DFT results

(101̄0) face of AlN with no preadsorbed species, etch step *AlCl + HCl(g) → *AlCl-Cl + H (on 1 N) (HCl splitting its H-Cl bond; once the site has reacted with 1 HCl), 0.93 nm² cell
functional: RPBE//r2SCAN+rVV10
remark: not checked against measurements; a barrierless path may exist; a higher saddle may lie on the way; other bonds change too; the product isn't quite the equation's; the saddle covers only a later part of the step; the saddle covers only part of the step
reverse barrier: 0.06 eV

near-interface oxygen vacancy in a-Al₂O₃/a-InGaZnO₄, 2.4 Å into the amorphous InGaZnO4 from interface 1, total charge 0, reaction: the O vacancy + H2 → 2 H on its cations
functional: HSE
remark: one path at one site in one model; not checked against measurements
reverse barrier: 1.50 eV

clean GaN(10-10), reaction NH3(g) → NH2* + H* (dissociative adsorption; NH2 goes to the Ga atom and H to the N atom) at two bonded surface atoms (bare Ga and bare N), 1.32 nm² cell
functional: r2SCAN+rVV10
remark: this method missed its lab check on barriers; a state may be no true minimum
reverse barrier: 1.16 eV

bare monoclinic ZrO2(-111), etch step *OH + *OH → *O + H2O(g) (H2O forming from OH and a neighbouring OH; once the site has reacted with 2 HBr), 1.33 nm² cell
functional: r2SCAN+rVV10
remark: not checked against measurements; a higher saddle may lie on the way; the initial surface may have a lower form; the saddle covers only a later part of the step; the saddle covers only part of the step
reverse barrier (from the adsorbed products): 0.42 eV

aminated monoclinic HfO2(001), with 3.8 bridging NH2 and 3.8 bridging OH per nm², etch step *Hf + *OH + HCl(g) → *Hf-Cl + H2O(g) (HCl turning OH into H2O), 1.06 nm² cell
functional: RPBE//r2SCAN+rVV10
remark: not checked against measurements; other bonds change too; the surface is metastable, as it has a lower form
reverse barrier (from the adsorbed products): 0.99 eV
overall barrier (largest rise from any state to a later one, desorption included): 1.05 eV

dimerized Si(100)-(2×1) with one terminal Si-F bond per dimer atom, etch step (*Si)SnF3 + HF(g) → *SiH + SnF4(g) (HF breaking the last Sn-Si back bond; once the site has reacted with 2 F2; Sn in place of the reacting Si atom), 1.18 nm² cell
functional: HSE06-D3(BJ)//r2SCAN+rVV10
remark: r2SCAN+rVV10 missed its lab check on barriers; may include the relief of strain in an etched pit
reverse barrier (from the adsorbed products): 1.22 eV

a Ge dangling bond (backed by three Ge) near the interface of GeO2 on Ge(001), 1.5 Å into the Ge from interface 2, total charge +1, reaction: Ge-H + H in a bond of the channel → bare Ge + H2
functional: HSE
remark: one path at one site in one model; not checked against measurements
reverse barrier: 0.72 eV

a Si dangling bond (backed by three Si) near the interface of HfO2 on Si(001), 0.7 Å into the Si from interface 2, the lower (001) face of Si against HfO2, total charge +1, reaction: Si-H → bare Si + H in a nearby bond
functional: r²SCAN
remark: one path at one site in one model; the atom ends bonded to another, not bare; the products have a lower arrangement; a carrier stays in the bands, so the reacting atoms have another charge; the same calculation in HSE06 missed its lab check
reverse barrier: 0.54 eV
reaction energy (final less initial state): 1.32 eV

(2×1) phase of H-capped Si(001), reaction SiH3CH3(g) + H* → SiH2CH3* + H2(g) (exchange with a surface group; the two bonds swap partners) at a surface Ge atom next to Si, 2.36 nm² cell
functional: HSE06-D3(BJ)//r2SCAN+rVV10 with a CCSD(T) cluster correction
remark: not checked against measurements; a state may be no true minimum
reverse barrier (from the adsorbed products): 2.47 eV

Si dangling bond with two Ge back bonds and one O back bond near the interface between a HfO₂/SiO₂ stack and Si₀.₇₅Ge₀.₂₅(001) strained to the Si lattice constant, 0.4 Å into the Si0.75Ge0.25 from interface 4, the lower (001) face of Si0.75Ge0.25 against SiO2, total charge 0, reaction: Si-H + H′2 → Si-H′ + HH′
functional: r2SCAN+rVV10
remark: one path at one site in one model; the same calculation in HSE06 missed its lab check
reverse barrier: 2.34 eV

near-interface oxygen vacancy in a-SiO₂/a-InGaZnO₄, 6.3 Å into the amorphous InGaZnO4 from interface 2, total charge 0, reaction: the O vacancy + H2 → 2 H on its cations
functional: r2SCAN+rVV10
remark: one path at one site in one model; the products have a lower arrangement; not checked against measurements
reverse barrier: 0.71 eV

dangling bond of Si3≡Si• type near the Si(001)/HfSiO₄ interface, 0.6 Å into the Si from interface 1, the upper (001) face of Si against HfSiO4, total charge 0, reaction: Si• + H2 → Si-H + H
functional: HSE
remark: one path at one site in one model; the released atom ends up bonded, not free; the products have a lower arrangement; this method missed its lab check
reverse barrier: 0.07 eV
reaction energy (final less initial state): 1.00 eV

NH₂/NH-terminated a-Si₃N₄ (4.3 NH₂ nm⁻², 4.3 NH nm⁻²), etch step (*N)2SiF2 + HF(g) → (*N)SiF3 + *NH (HF breaking the Si-N back bond, with a neighbouring group of the surface as the proton's relay; once the site has reacted with 1 HF; the site also has a dative bond to *NH), at the Si that starts bonded to F at 1.64, F at 1.68, N at 1.86, N at 1.96 and N at 1.97 Å, whose 1.86 Å bond breaks, 1.16 nm² cell
functional: HSE06-D3(BJ)//r2SCAN+rVV10
remark: r2SCAN+rVV10 missed its lab check on barriers; its edge-sharing tetrahedra may be unusually reactive; one patch of a glass that a learned potential made; one site of one small amorphous model; other bonds change too; the surface is metastable, as it has a lower form
reverse barrier: 4.34 eV

a Si dangling bond (backed by two O and one Si) near the interface of SiO2 on Si(001) (model 2), 0.9 Å into the amorphous SiO2 from interface 1, total charge -1, reaction: Si-H + H in a bond of the channel → bare Si + H2
functional: HISS
remark: one path at one site in one model; the bonds that change differ from those named; an end point may not be fully relaxed; more than one step, with one saddle converged; the path dips below its end; the same calculation in HSE06 missed its lab check
reverse barrier: 0.44 eV

ordinary near-interfacial Si–Si bond in a SiO₂-on-Si₀.₅Ge₀.₅(001) stack (Si₀.₅Ge₀.₅ strained to a_∥ = a_Si), 1.6 Å into the Si0.5Ge0.5 from interface 1, total charge 0, reaction: Si-Si + H2 → Si-H + H-Si
functional: HISS
remark: one path at one site in one model; not checked against measurements
reverse barrier: 1.91 eV

(0001)-oriented rhenium with a clean surface, etch step CCl4(g) → CCl3 (on 2 Re) + Cl (on 3 Re), where the CCl3 is held only through its Cl, with no bond from its C to the surface (CCl4 breaking its C-Cl bond), 1.05 nm² cell
functional: RPBE//r2SCAN+rVV10
remark: not checked against measurements; a far lower form of the product probably exists
reverse barrier: 0.88 eV